DFT results

compound & symmetry & system & functional & maximum dynamically screened moment of a d shell in the paramagnetic state [μB] & largest instantaneous d-shell magnetic moment [μB] \\
\hline
tetragonal NbCrPt₆ & P4/mmm & vanadium on the Cr site, 1 out of 4 & PBEsol+DMFT & 4.242 & 4.341 \\